Calculated properties

crystal, system, functional, remark, reaction energy per added molecule from 0 to 0.7 per nm² [eV], reaction energy per added molecule from 0.7 to 1.3 per nm² [eV], reaction energy per added molecule from 1.3 to 2 per nm² [eV], reaction energy per added molecule from 2 to 2.7 per nm² [eV], reaction energy per added molecule from 2.7 to 3.4 per nm² [eV], reaction energy per added molecule from 3.4 to 4 per nm² [eV]
Cu(111) (clean surface), "inhibitor layer of hexanethiol (bound by HexSH → C6H13S* + ½ H2), A = 1.48 nm² per cell", rev-vdW-DF2//r²SCAN+rVV10, r2SCAN+rVV10 missed its lab check on layers' densities and losses, -1.42, -1.49, -1.59, -1.40, -1.51, -1.51